First-principles data

| Crystal | Symmetry | System | Theory | Remark | Surface energy σ [J/m^2] |
|---|---|---|---|---|---|
| tetragonal La₂MgPd₂ (310) surface | P4/mbm | - | DFT-r2SCAN | - | 0.97 |
| orthorhombic CdPt₃ (001) surface | Cmmm | - | DFT-r2SCAN | - | 1.45 |
| cubic BeNbRu₂ (210) surface | Fm-3m | - | DFT-r2SCAN | - | 2.70 |
| KInSe2 | I-42d | (211) surface | DFT-r2SCAN | - | 0.39 |
| rhombohedral OSrY₂ (11-20) surface | R-3m | - | DFT-r2SCAN | perhaps lowered by a distortion | 0.50 |
| cubic Gd₄Sb₃ (310) surface | I-43d | - | r2SCAN+rVV10 | - | 1.07 |
| hexagonal CGaHf₂ (0001) surface | P6₃/mmc | - | DFT-r2SCAN | - | 2.21 |
| Hf2O | P-31m | (11-22) surface | r2SCAN+rVV10 | - | 2.28 |